compound, space group, case, method, remark, result
monoclinic Cu2SiS3, Cc, "Fe substituting for Si, 1 in 6", r2SCAN+rVV10, -, net spin moment of the cell 4 μB; largest spin moment on one atom 3.426 μB
trigonal Pb2SnSTe2, P3m1, "Te-site Br (next to 6 Pb), 1/8 substitution", r2SCAN+rVV10, doubtful, net spin moment of the cell 0.000 μB; largest spin moment on one atom 0.000 μB
rhombohedral Ba2LaRuO6, R-3, "Ru-site Zn, 1/4 substitution", PBEsol+SOC, not the ground state; doubtful, net spin moment of the cell 8 μB
SiN2, Pa-3, "Au substituting for Si, 1 in 8", LAK, -, net spin moment of the cell 1 μB; largest spin moment on one atom 0.371 μB
HfSiO4, I41/amd, "Ba substituting for Hf, 1 in 8", PBEsol+D3(BJ)-ATM, -, net spin moment of the cell 2 μB; largest spin moment on one atom 0.153 μB
orthorhombic Cs2Mn3Te4, Ibam, "neutral Cs-site vacancy, 36-atom host supercell", optPBE-vdW, not the ground state, net spin moment of the cell 59 μB; largest spin moment on one atom 4.248 μB
triclinic SrBiAsO5, P-1, "O-site Cl (site 5 of 5), 1/30 substitution", DFT-r2SCAN, -, net spin moment of the cell 1 μB; largest spin moment on one atom 0.166 μB
tetragonal NpOSe, P4/nmm, "Se-site S, 1/8 substitution", SOGGA, -, net spin moment of the cell 24 μB; largest spin moment on one atom 3.185 μB